First-principles data

According to LAK on r2SCAN geometries, an O atom (neighbours Ga at 1.80 Å (which has 4 O), Zn at 1.94 Å (4 O), In at 2.22 Å (6 O); 2.55 Å from the defect) at an O vacancy holding two H (charge +1; as two H on metals; the missing O was bonded to 2 In, 1 Ga and 1 Zn; nearest metals Ga at 1.7 Å, Zn at 2.0 Å, In at 2.6 Å, In at 2.9 Å and Ga at 3.1 Å) in InGaZnO₄ (amorphous, low density, 5.53 g/cm³) (remark: a learned potential made the glass; the structure isn't a minimum in HSE06; this form is never the stable one in HSE06) has an isotropic hyperfine interaction constant of the ¹⁷O nucleus of -21.8 MHz, a smallest-magnitude principal component of the oxygen-17 hyperfine interaction of -14.0 MHz, a ¹⁷O hyperfine tensor eigenvalue of second-largest magnitude of -14.1 MHz and a largest-magnitude principal component of the oxygen-17 hyperfine interaction of -37.4 MHz.
At the r2SCAN+rVV10 level, tetrakis(ethylmethylamido)hafnium adsorbed on a full inhibitor layer of acetic acid (bound by AcOH + OH* → C2H3O2* + H2O; 3.4 per nm²), less one molecule per cell, on amorphous SiO2 with 4.1 OH per nm² (1.45 nm² cell) (remark: not checked against measurements; one patch of a glass that a learned potential made; the slab has a lower form) shows an energy change on adsorption of the intact molecule (negative if bound) of -0.97 eV.